{"compound": "SnY₄PTe₂", "space_group": "P2/m, no. 10", "system": "neutral vacancy on the P sublattice, 32-atom cell, from the pure elements", "method": "r²SCAN+SOC", "remark": "doubtful: it includes the strain energy of another functional's geometry", "formation energy [eV]": 4.56}
{"compound": "Au₃Pt₂Fe", "space_group": "Cm, no. 8", "method": "r²SCAN", "volume [Å³ per atom]": 16.0}
{"compound": "CuPt₄La₂Si₃", "space_group": "C222, no. 21", "system": "Ge-on-Si substitution (5-fold site), 1 in 9", "method": "r²SCAN", "density of states within about 0.4 eV of the Fermi level [states/eV per atom]": 0.476}
{"compound": "In₆Pd₂Rh", "space_group": "P3̄m1, no. 164", "method": "GGA-PBEsol", "formation energy [eV per atom]": -0.37}
{"compound": "Zn₂Cd₂STe₃", "space_group": "Amm2, no. 38", "method": "r²SCAN", "lattice constant a [Å]": 4.368, "lattice constant b [Å]": 8.634, "lattice constant c [Å]": 12.42}
{"compound": "Au₂RbPSe₄", "space_group": "I222, no. 23", "system": "(0 1 0)-oriented surface, 8.0 Å film", "method": "r²SCAN+SOC", "remark": "doubtful: it includes the strain energy of another functional's geometry", "surface energy [J/m²]": 0.11}
{"compound": "monoclinic ZrO2", "space_group": "P21/c", "system": "(001) surface, 7.8 Å film", "method": "GGA-PBEsol", "ionization energy [eV]": 7.16}
{"compound": "Na₂KCsSe₂", "space_group": "P2₁/m, no. 11", "method": "r²SCAN", "formation energy [eV per atom]": -1.31}
{"compound": "CaGe2P2", "space_group": "R-3m", "system": "neutral Ar interstitial, 35-atom cell, from the pure elements", "method": "HSE", "remark": "doubtful: it includes the strain energy of another functional's geometry", "formation energy [eV]": 5.94}
{"compound": "YLaSbO₂", "space_group": "I4mm, no. 107", "system": "neutral La antisite on the Y site, 25-atom cell", "method": "r²SCAN", "mean outward shift of the defect site's first shell of neighbours [Å]": 0.036, "largest shift of a host atom [Å]": 0.127}
{"compound": "VRbBr₃", "system": "film with its surfaces parallel to the (101̄0) planes, about 13 Å thick, with Cs for the outermost Rb", "method": "BEEF-vdW", "magnetic moment [μB per atom]": 0.60}
{"compound": "SnTe5", "system": "(100) film, about 11 Å thick, with Se for the outermost Te", "method": "PBEsol+SOC", "work function [eV]": 5.48}